DFT results

Q: What does PET-OMat-S (machine-learned potential) give for Ta2Nb2MoP5 [P-6m2, no. 187]?
A: The Hill shear modulus is 122.4 GPa, the E_Hill is 303.4 GPa, the elastic tensor component C11 is 280.6 GPa, the elastic tensor component C12 is 115.0 GPa, the elastic tensor component C13 is 139.0 GPa and the elastic tensor component C33 is 445.3 GPa.

Task: estimate the PET-OMat-S (machine-learned potential) result for Rh3PtGa2 [P-3m1, no. 164].
Answer: Hill shear modulus 36.56 GPa, E_Hill 103.2 GPa, elastic tensor component C11 261.6 GPa, elastic tensor component C12 202.5 GPa, elastic tensor component C13 121.6 GPa and elastic tensor component C33 319.3 GPa

Q: What does PET-MAD-S 1.6 (machine-learned potential) give for CuPtAg4 [C2/m]?
A: The Hill shear modulus is 43.14 GPa, the E_Hill is 115.1 GPa, the νH is 0.334, the longitudinal acoustic velocity (polycrystalline average) is 3.817 km s⁻¹, the speed of sound (shear waves, polycrystal) is 1.904 km s⁻¹ and the Debye temperature (elastic) is 252.2 K.

Task: estimate the EAM (force field) result for Ta2W3Ti2 [R-3m, no. 166].
Answer: Hill shear modulus 89.08 GPa, E_Hill 233.2 GPa, elastic tensor component C11 340.4 GPa, elastic tensor component C12 146.5 GPa, elastic tensor component C13 125.9 GPa and elastic tensor component C33 353.8 GPa

Task: estimate the PET-OMAD-S (machine-learned potential) result for Zr3Te [Pm-3n].
Answer: Hill shear modulus 45.33 GPa, E_Hill 118.2 GPa, elastic tensor component C11 187.5 GPa, elastic tensor component C12 56.91 GPa, elastic tensor component C44 35.37 GPa and νH 0.304

Q: What does PET-OMAD-S (machine-learned potential) give for Ba2HfPdO6 [Fm-3m]?
A: The Hill shear modulus is 96.46 GPa, the E_Hill is 241.3 GPa, the elastic tensor component C11 is 312.8 GPa, the elastic tensor component C12 is 85.66 GPa, the elastic tensor component C44 is 86.48 GPa and the νH is 0.251.

Q: What does MACE-MPA-0 (machine-learned potential) give for MgHg6Se5Te2 [R3m, no. 160]?
A: The Hill shear modulus is 13.96 GPa, the E_Hill is 37.36 GPa, the elastic tensor component C11 is 62.88 GPa, the elastic tensor component C12 is 29.95 GPa, the elastic tensor component C13 is 23.82 GPa and the elastic tensor component C33 is 64.31 GPa.

Q: What does PET-OMat-S (machine-learned potential) give for Sr2Ru4Si3Ge [Amm2]?
A: The Hill shear modulus is 58.20 GPa, the E_Hill is 137.6 GPa, the highest Γ-point phonon frequency of the simulation cell is 391.0 cm-1, the excess enthalpy over a mechanical mixture of I4/mmm SrRu2Ge2 and I4/mmm SrRu2Si2 is -1.568 meV/atom, the νH is 0.182 and the longitudinal acoustic velocity (polycrystalline average) is 4.803 km s⁻¹.

Q: What does PET-OMat-S (machine-learned potential) give for CdB2GeO6 [R-3, no. 148]?
A: The Hill shear modulus is 63.90 GPa, the E_Hill is 166.6 GPa, the elastic tensor component C11 is 314.1 GPa, the elastic tensor component C12 is 112.3 GPa, the elastic tensor component C13 is 84.05 GPa and the elastic tensor component C33 is 161.7 GPa.

Task: estimate the PET-OMat-S (machine-learned potential) result for Ta2NbC3 [P4/nmm, no. 129].
Answer: Hill shear modulus 171.7 GPa, E_Hill 433.9 GPa, elastic tensor component C11 525.1 GPa, elastic tensor component C12 253.1 GPa, elastic tensor component C13 142.6 GPa and elastic tensor component C33 630.7 GPa

Task: estimate the DFT-PBEsol result for CsCdAs [P4/nmm, no. 129].
Answer: Hill shear modulus 14.10 GPa, E_Hill 34.43 GPa, elastic tensor component C11 55.74 GPa, elastic tensor component C12 9.24 GPa and elastic tensor component C13 11.45 GPa

Q: What does DFT-PBEsol give for LiCdAlS3 [Cm, no. 8]?
A: The Hill shear modulus is 19.26 GPa, the E_Hill is 51.14 GPa, the νH is 0.328, the longitudinal acoustic velocity (polycrystalline average) is 4.856 km s⁻¹ and the speed of sound (shear waves, polycrystal) is 2.459 km s⁻¹.

Task: estimate the PET-MAD-S 1.6 (machine-learned potential) result for AlIn3S2Se4 [Cm, no. 8].
Answer: Hill shear modulus 10.63 GPa, E_Hill 27.30 GPa, νH 0.284, longitudinal acoustic velocity (polycrystalline average) 3.009 km s⁻¹, speed of sound (shear waves, polycrystal) 1.652 km s⁻¹ and Debye temperature (elastic) 172.6 K

Q: What does DFT-PBEsol give for Mg2Cd4SeTe5 [P3m1]?
A: The Hill shear modulus is 13.43 GPa, the E_Hill is 36.34 GPa, the elastic tensor component C11 is 63.06 GPa, the elastic tensor component C12 is 32.19 GPa and the elastic tensor component C13 is 28.43 GPa.

Q: What does PET-OMAD-S (machine-learned potential) give for AgInGa [Ima2, no. 46]?
A: The Hill shear modulus is 12.16 GPa, the E_Hill is 34.37 GPa, the νH is 0.413, the longitudinal acoustic velocity (polycrystalline average) is 3.159 km s⁻¹, the speed of sound (shear waves, polycrystal) is 1.217 km s⁻¹ and the Debye temperature (elastic) is 152.1 K.

Q: What does MACE-MPA-0 (machine-learned potential) give for Ti3Al5 [Fmm2, no. 42]?
A: The Hill shear modulus is 41.19 GPa, the E_Hill is 110.3 GPa, the νH is 0.339, the longitudinal acoustic velocity (polycrystalline average) is 6.935 km s⁻¹, the speed of sound (shear waves, polycrystal) is 3.424 km s⁻¹ and the Debye temperature (elastic) is 449.9 K.

Task: estimate the PET-OMAD-S (machine-learned potential) result for RbTlIn2Cl4 [P2/m, no. 10].
Answer: Hill shear modulus 5.95 GPa, E_Hill 16.35 GPa, νH 0.375, longitudinal acoustic velocity (polycrystalline average) 2.638 km s⁻¹, speed of sound (shear waves, polycrystal) 1.179 km s⁻¹ and Debye temperature (elastic) 124.6 K

Task: estimate the PET-OMat-S (machine-learned potential) result for NbNi2Si2 [I4/mmm, no. 139].
Answer: Hill shear modulus 76.70 GPa, E_Hill 202.8 GPa, elastic tensor component C11 254.7 GPa, elastic tensor component C12 150.6 GPa, elastic tensor component C13 154.4 GPa and elastic tensor component C33 282.8 GPa

Q: What does MACE-MPA-0 (machine-learned potential) give for CaAlInO4 [P2_1/m, no. 11]?
A: The Hill shear modulus is 32.76 GPa, the E_Hill is 83.81 GPa, the highest Γ-point phonon frequency of the simulation cell is 636.4 cm-1, the excess enthalpy over a mechanical mixture of P21/m CaAl2O4 and P21/m CaIn2O4 is 30.58 meV/atom, the νH is 0.279 and the longitudinal acoustic velocity (polycrystalline average) is 4.850 km s⁻¹.

Q: What does SevenNet-l3i5 (machine-learned potential) give for BaAlF6 [Fm-3m, no. 225]?
A: The Hill shear modulus is 12.66 GPa, the E_Hill is 35.14 GPa, the elastic tensor component C11 is 104.0 GPa, the elastic tensor component C12 is 26.31 GPa, the elastic tensor component C44 is 4.56 GPa and the νH is 0.388.

Q: What does PET-OMat-S (machine-learned potential) give for MgHgCd2Te4 [Cm, no. 8]?
A: The Hill shear modulus is 12.82 GPa, the E_Hill is 34.09 GPa, the highest Γ-point phonon frequency of the simulation cell is 237.9 cm-1, the νH is 0.330, the longitudinal acoustic velocity (polycrystalline average) is 3.020 km s⁻¹ and the speed of sound (shear waves, polycrystal) is 1.522 km s⁻¹.

Q: What does PET-OMat-S (machine-learned potential) give for PbCdSn2Te4 [C2/m]?
A: The Hill shear modulus is 13.98 GPa, the E_Hill is 37.54 GPa, the νH is 0.343, the longitudinal acoustic velocity (polycrystalline average) is 2.929 km s⁻¹, the speed of sound (shear waves, polycrystal) is 1.432 km s⁻¹ and the Debye temperature (elastic) is 150.1 K.

Task: estimate the PET-OMat-S (machine-learned potential) result for NaAg2BiBr3Cl3 [P1, no. 1].
Answer: Hill shear modulus 5.53 GPa, E_Hill 14.96 GPa, highest Γ-point phonon frequency of the simulation cell 224.1 cm-1, excess enthalpy over a mechanical mixture of R3 NaAg2BiBr6 and R3 NaAg2BiCl6 -0.348 meV/atom, νH 0.352 and longitudinal acoustic velocity (polycrystalline average) 2.338 km s⁻¹

Task: estimate the PET-OMat-S (machine-learned potential) result for V4ZnAlN2 [P-6m2, no. 187].
Answer: Hill shear modulus 97.59 GPa, E_Hill 241.6 GPa, elastic tensor component C11 278.7 GPa, elastic tensor component C12 63.55 GPa, elastic tensor component C13 109.9 GPa and elastic tensor component C33 259.1 GPa

Q: What does DFT-PBEsol give for BaLuO6I [P312, no. 149]?
A: The Hill shear modulus is 33.20 GPa, the E_Hill is 87.47 GPa, the elastic tensor component C11 is 168.2 GPa, the elastic tensor component C12 is 93.52 GPa and the elastic tensor component C13 is 45.84 GPa.

Q: What does MACE-MPA-0 (machine-learned potential) give for Zr4NiSn [I422, no. 97]?
A: The Hill shear modulus is 36.25 GPa, the E_Hill is 97.88 GPa, the elastic tensor component C11 is 157.8 GPa, the elastic tensor component C12 is 105.0 GPa, the elastic tensor component C13 is 74.93 GPa and the elastic tensor component C33 is 156.5 GPa.

Q: What does PET-OMat-S (machine-learned potential) give for Mg4Pt3AuGa2 [C2, no. 5]?
A: The Hill shear modulus is 31.91 GPa, the E_Hill is 85.68 GPa, the highest Γ-point phonon frequency of the simulation cell is 279.6 cm-1, the excess enthalpy over a mechanical mixture of Immm Mg2Pt2Ga and Immm Mg2Au2Ga is 1.642 meV/atom, the νH is 0.343 and the longitudinal acoustic velocity (polycrystalline average) is 3.785 km s⁻¹.

Task: estimate the PET-OMAD-S (machine-learned potential) result for L10 PdCu.
Answer: Hill shear modulus 47.60 GPa, E_Hill 130.5 GPa, energy per atom referenced to the CsCl-type structure 0.33 meV/atom and νH 0.370

Task: estimate the DFT-PBEsol result for Cu2InGaO4 [Pmma, no. 51].
Answer: Hill shear modulus 47.87 GPa, E_Hill 129.7 GPa, νH 0.355, longitudinal acoustic velocity (polycrystalline average) 5.785 km s⁻¹ and speed of sound (shear waves, polycrystal) 2.744 km s⁻¹

Task: estimate the PET-OMat-S (machine-learned potential) result for TaPt2Ag [I4/mmm, no. 139].
Answer: Hill shear modulus 76.79 GPa, E_Hill 205.9 GPa, elastic tensor component C11 271.8 GPa, elastic tensor component C12 183.2 GPa, elastic tensor component C13 177.1 GPa and elastic tensor component C33 330.2 GPa

Q: What does DFT-r2SCAN give for W2MoSi6 [C222, no. 21]?
A: The Hill shear modulus is 165.3 GPa, the E_Hill is 400.9 GPa, the νH is 0.212, the longitudinal acoustic velocity (polycrystalline average) is 7.197 km s⁻¹, the speed of sound (shear waves, polycrystal) is 4.349 km s⁻¹ and the Debye temperature (elastic) is 603.5 K.

Q: What does PET-MAD-S 1.6 (machine-learned potential) give for Cs3Ga3Sb2AsH3 [R3]?
A: The Hill shear modulus is 17.08 GPa, the E_Hill is 42.81 GPa, the highest Γ-point phonon frequency of the simulation cell is 1640 cm-1, the excess enthalpy over a mechanical mixture of P3m1 CsGaSbH and P3m1 CsGaAsH is -1.742 meV/atom, the νH is 0.253 and the longitudinal acoustic velocity (polycrystalline average) is 3.281 km s⁻¹.